Computed values

r²SCAN gives a (001)-oriented MoTiS surface [P4/nmm] a surface energy of 0.09 J/m².